## Hg2MgTe3 (P3m1)
GGA-PBEsol results
unit-cell parameter a: 4.603 Å
length of lattice vector c: 11.18 Å

## ZrTi3Li4 (I4mm)
PW91 results
formation energy per atom: 0.11 eV per atom

## tetradymite-type Sb2SeTe2, 2D form, 1L nanosheet
r2SCAN+D4 results
electron affinity χ: 4.13 eV

## InAlPAs (R3m)
HSE06@PBE results
computed min. direct gap: 1.524 eV

## hexagonal Y2O2S, (11-20) surface plane, 5.6 Å thick film
LDA results
remark: doubtful: it includes the strain energy of another functional's geometry
γ_surf: 1.49 J m⁻²

## InGaS2 (P63mc)
r2SCAN+D4 results
hole conductivity effective mass (directional harmonic mean): 0.417 m_e

## PdCo3Ni3AgIn4 (Pm)
r²SCAN results
computed band gap: 0.00 eV

## Ga3Sn (Cm), cadmium-for-gallium substitution (site 1 of 3), 1 in every 24 substituted
revPBE results
density of states within about 0.4 eV of the Fermi energy: 0.288 states/eV per atom